Simulation summary

gas-phase DEA channel CF$_3$CHFCHF$_2$ + e⁻ → CF$_3$CHFCHF⁻ (rearranged) + F, parent molecule: 1,1,1,2,3,3-hexafluoropropane / ωB97M-V//ωB97X-D3(BJ) (remark: not checked against measurements) / minimum energy thermochemically required for the reaction at 0 K: 2.30 eV
SiC (polytype 3C, space group F-43m, dopant Al, Si-site dopant occupancy 6.25%, concentration 3.0×10²¹ cm⁻³), non-SOC calculation, ordered array of neutral impurities, host at its undoped r2SCAN lattice constants / HSE06 on r2SCAN geometries (remark: this method missed its lab check) / optical effective mass of the valence-band holes: 0.728 m_e / bare free-carrier plasmon energy: 2.39 eV
amorphous SiOCN with 11% H (modelled as Si40O40N18C10H14), one CH4 molecule / PBE0-D3(BJ) on r2SCAN+rVV10 geometries (remark: not checked against measurements; the glass is a bond-switching model) / activation energy for permeation, from the gas phase to the top of the easiest path through the glass (median of 5 cells): 1.13 eV / median of E$_{TS}$ − E$_{min}$ for diffusion over 5 cells (TS: highest point of the easiest path through the glass, min: lowest-energy site): 1.53 eV
Ga-substituted wurtzite Al$_{0.75}$Sc$_{0.25}$N (50% cation-site substitution), fully relaxed, single Ga$_{24}$Sc$_{12}$Al$_{12}$N$_{48}$ SQS, single domain / r2SCAN+rVV10 (remark: not checked against measurements) / e33 piezoelectric coefficient: 1.69 C/m² / e31 piezoelectric coefficient: -0.59 C/m² / e15 piezoelectric coefficient: -0.28 C/m² / piezoelectric modulus e$_{31}$,f of a laterally clamped film: -1.36 C/m²
N/ZrSi$_2$(021) adatom layer (Si-terminated substrate, axes c < a < b), in-plane cell area 0.92 nm² / rev-vdW-DF2 (remark: not checked against measurements) / average formation energy per adsorbate at a coverage of 1.1 nm⁻², relative to gas-phase N$_2$: -1.23 eV / average formation energy per adsorbate at a coverage of 4.4 nm⁻², relative to gas-phase N$_2$: -1.10 eV
Y,Ti-codoped polar orthorhombic (Pca2_1) ZrO$_2$ with Y on 6.25% and Ti on 3.12% of the cation sites and compensating vacancies on 1.56% of the O sites, unstressed, disorder represented by a single Zr$_{29}$Y$_2$TiO$_{63}$ quasirandom cell / HSE06 (remark: not checked against measurements) / calculated band gap (counting any defect levels): 4.52 eV
gas-phase oxidative-addition pathway from Ir(CH$_2$CHCH$_2$)(CO)$_3$ + Si$_2$H$_6$ to Ir(CH$_2$CHCH$_2$)(SiH$_3$)$_2$(CO)$_3$ / ωB97X-D3(BJ) / Δ‡S at 298 K and 1 bar (singlet PES, referenced to separated reactants): -164.0 J/(mol K) / ZPE correction to the singlet barrier height measured from the isolated reactants: 4.3 kJ/mol
a-InGaZnO (In:Ga:Zn = 4:1:1), O atom (bonded to 2 In and 1 Ga at 1.85 to 2.17 Å), quenched structure 2, no defects / r²SCAN (remark: such values missed their lab check; a learned potential made the glass) / electric quadrupole coupling constant C_Q of the O-17 nucleus: 4.38 MHz / electric field gradient asymmetry parameter: 0.21